## MgAl (R-3m), (10-10) surface, 10.5 Å film
MEAM (force field) results
surface energy per unit area: 0.7 J m-2

## ordered In₀.₅Ga₀.₅P (112̄0) (P3m1), 8.1 Å thick film
DFT-PBEsol results
remark: doubtful: it includes the strain energy of another functional's geometry
surface energy per unit area: 0.6 J m-2

## β-cristobalite silicon(IV) oxide (I4̄2d)
DFT-r2SCAN results
lattice parameter a: 4.965 angstrom
c-axis lattice parameter: 7.324 angstrom
experiment: a = 5.07, c = 7.17 Å (β-cristobalite)

## Bi3SbTe6 (P1), neutral Sb-on-Te antisite (site 3 of 6), 30-atom cell, from the pure elements
r²SCAN+D3(BJ) results
defect formation enthalpy ΔHf: 0.9 eV